DFT results

Compound  Symmetry  Theory  Hole mass (harmonic mean over directions) [m_e]
SnSi5C6  P3m1  GFN1-xTB (tight binding)  1.193